Computed values

r²SCAN run on ScAlN2 in P4/mmm, +1.6% (001) biaxial strain, out-of-plane dimension fixed finished: energy relative to the unstrained cell = 8.040 meV/atom, mean in-plane stress, positive in tension = 8.063 GPa
HSE run on In2Al2NP3 in Amm2, -3% (001) biaxial strain finished: energy relative to the unstrained cell = 14.54 meV/atom, mean in-plane stress, positive in tension = -3.818 GPa